DFT results

[r²SCAN] As1 Cu3 S2 Se2 (space group C2): ρ_calc = 5.14 g cm⁻³, E_compound − E_competing phases = 24 meV per atom, cohesive energy = 3.42 eV/atom
[r²SCAN] Al1 I1 S1 (space group P21/c): formation energy per atom = -1.03 eV/atom
[HSE] Eu1 F7 Hf1 (space group P21): calculated lowest direct bandgap = 5.21 eV
[r2SCAN+U] Cu1 Ni3 O4 (space group Cmmm): formation energy per atom = -1.09 eV/atom